{"compound": "Hf5Zr3N8", "space_group": "Cm", "method": "GGA-PBEsol", "d_min(Zr–first shell) [Å]": 2.267, "maximum first-shell Zr–neighbour separation r_max [Å]": 2.300}
{"compound": "zirconium tetraiodide", "space_group": "P2/c", "method": "PBE+D3(BJ)", "d_min(Zr–first shell) [Å]": 2.714, "maximum first-shell Zr–neighbour separation r_max [Å]": 3.029}
{"compound": "MoZrSi4", "space_group": "P2", "method": "r²SCAN", "d_min(Zr–first shell) [Å]": 2.636, "maximum first-shell Zr–neighbour separation r_max [Å]": 3.308}
{"compound": "SnZrO4", "space_group": "C2", "method": "r²SCAN", "d_min(Zr–first shell) [Å]": 1.952, "maximum first-shell Zr–neighbour separation r_max [Å]": 1.960}
{"compound": "Mo5ZrN6", "space_group": "C2/m", "method": "GGA-PBEsol", "d_min(Zr–first shell) [Å]": 2.228, "maximum first-shell Zr–neighbour separation r_max [Å]": 2.231}
{"compound": "Ti2ZrHfSi4", "space_group": "Pm", "method": "GGA-PBEsol", "d_min(Zr–first shell) [Å]": 2.668, "maximum first-shell Zr–neighbour separation r_max [Å]": 2.906}
{"compound": "Zr2Hf5C7", "space_group": "C2/m", "method": "GGA-PBEsol", "d_min(Zr–first shell) [Å]": 2.322, "maximum first-shell Zr–neighbour separation r_max [Å]": 2.330}
{"compound": "Zr2Se3S", "space_group": "Cm", "method": "PBE+D3(BJ)", "d_min(Zr–first shell) [Å]": 2.550, "maximum first-shell Zr–neighbour separation r_max [Å]": 2.697}
{"compound": "HfZrS2Se2", "space_group": "Pm", "method": "PBE+D3(BJ)", "d_min(Zr–first shell) [Å]": 2.553, "maximum first-shell Zr–neighbour separation r_max [Å]": 2.691}
{"compound": "Ti3ZrO8", "space_group": "P2", "method": "GGA-PBEsol", "d_min(Zr–first shell) [Å]": 2.015, "maximum first-shell Zr–neighbour separation r_max [Å]": 2.194}
{"compound": "Zr5Hf2CN6", "space_group": "Cm", "method": "GGA-PBEsol", "d_min(Zr–first shell) [Å]": 2.262, "maximum first-shell Zr–neighbour separation r_max [Å]": 2.328}
{"compound": "Hf2Zr2Si3Ge", "space_group": "Pm", "method": "GGA-PBEsol", "d_min(Zr–first shell) [Å]": 2.672, "maximum first-shell Zr–neighbour separation r_max [Å]": 2.960}
{"compound": "Ru2MoZrN2", "space_group": "P4mm", "system": "external pressure of 8 GPa", "method": "DFT-LDA", "remark": "doubtful", "d_min(Zr–first shell) [Å]": 2.132, "maximum first-shell Zr–neighbour separation r_max [Å]": 2.132}
{"compound": "HZO", "space_group": "Pc", "method": "GGA-PBE", "d_min(Zr–first shell) [Å]": 2.054, "maximum first-shell Zr–neighbour separation r_max [Å]": 2.293}
{"compound": "TiTaZr2Si4", "space_group": "Pm", "method": "GGA-PBEsol", "d_min(Zr–first shell) [Å]": 2.668, "maximum first-shell Zr–neighbour separation r_max [Å]": 2.914}
{"compound": "ZrCu", "space_group": "Cm", "method": "GGA-PBE", "d_min(Zr–first shell) [Å]": 2.712, "maximum first-shell Zr–neighbour separation r_max [Å]": 3.312}